Simulation summary

(100) NiSi surface (Pmmn, No. 59), d_slab = 10.4 Å by GGA-PBEsol -> near-Fermi-level density of states (DOS, window half-width ≈ 0.2 eV) 0.379 states/eV per atom
(001) NiCu4 surface (C2/m, No. 12), d_slab = 5.4 Å by r²SCAN+rVV10 -> near-Fermi-level density of states (DOS, window half-width ≈ 0.2 eV) 0.513 states/eV per atom